* wurtzite aluminium nitride, vanadium substituting for aluminum, charge -1, spin 3/2, about C1 symmetry, nucleus: Al with 4 N at 1.83 to 1.91 Å, 3.11 Å from the atom with the most spin: HSE06 (remark: the isotropic part lacks core polarization) isotropic component of the aluminum-27 hyperfine interaction 6.09 MHz, ²⁷Al anisotropic hyperfine constant b (A∥ = a + 2b) -0.52 MHz
* α-aluminum(III) oxide, germanium-nitrogen pair (Ge_Al–N_O), charge -1, spin 1/2, about C1 symmetry, nucleus: Al with 6 O at 1.82 to 1.99 Å, 3.59 Å from the atom with the most spin: HSE06 (remark: this charge is never the stable one; the isotropic part lacks core polarization) isotropic component of the aluminum-27 hyperfine interaction 8.67 MHz, ²⁷Al anisotropic hyperfine constant b (A∥ = a + 2b) 0.67 MHz